Calculated properties

Crystal; Case; Method; Remark; Pd local moment for q = +3 (PAW sphere) [Bohr magnetons]; Pd local moment for q = +1 (PAW sphere) [Bohr magnetons]; Pd local moment for q = -1 (PAW sphere) [Bohr magnetons]
ceria (CeO2); Pd in an interstitial position (Pd_i); r2SCAN meta-GGA; "the spin is unsure; a lower state may be missing"; 0.46; 0.62; -0.04